TaRuNi4 (F-43m), neutral missing Ni atom, calculated in a cell of 24 atoms by PBEsol+DMFT → highest long-lived on-site d-electron moment in the paramagnetic (PM) phase 0.283 μ_B, maximum instantaneous local moment of a d shell 1.541 μ_B
ordered Mg0.75Zn0.25La (P4/mmm), neutral Zn-on-La antisite defect (14-fold site), calculated in a cell of 32 atoms by SG4 → electronic density of states near the Fermi level (within about 0.4 eV) 1.053 states/eV per atom
GeSb2Te4 (R3m), Pd incorporated on the Ge sublattice, 1 out of 7 by PBEsol (remark: doubtful: it includes the strain energy of another functional's geometry) → substitution energy 0.4 eV
La2Pd2Pb (P4/mbm), Al incorporated on the Pb sublattice, 1 out of 6 by r2SCAN → unit-cell parameter a 7.977 angstrom, lattice parameter c 3.946 angstrom, mean dopant–neighbour distance over the 14 closest atoms 3.409 angstrom, atomic volume change ΔΩ/Ω_0 -0.804 %
VW3Co4Ge4 (Pm) by MACE-MPA-0 (machine-learned potential) → bulk modulus B_0 229 GPa
brownmillerite Sr2In2O5 by HSE06 → computed widest DOS gap near the Fermi level E_F 2.355 eV, computed gap between the highest occupied and lowest unoccupied levels 2.355 eV
ordered Sn0.125Ge0.125Si0.75 (P-42m) by SCAN → computed energy gap 0.3 eV
NbAu2 (I4/mmm), neutral Nb-on-Au antisite defect, calculated in a cell of 27 atoms by HISS → electronic density of states near the Fermi level (within about 0.4 eV) 0.509 states/eV per atom
bridgmanite (MgSiO3) (Pnma), Ta incorporated on the Mg sublattice, 1 out of 8 by LDA (remark: doubtful: it includes the strain energy of another functional's geometry) → substitution energy 8.2 eV
Sc3Se2S (Immm) by N12 → electronic density of states near the Fermi level (within about 0.2 eV) 0.568 states/eV per atom
MgLaRhSi2 (100) surface (I-4m2), film thickness 8.2 Å by r2SCAN → E_surf 1.4 J m-2
WNi6Ga (P4/mmm), neutral missing Ga atom, calculated in a cell of 32 atoms by HSE06 → electronic density of states near the Fermi level (within about 0.4 eV) 0.400 states/eV per atom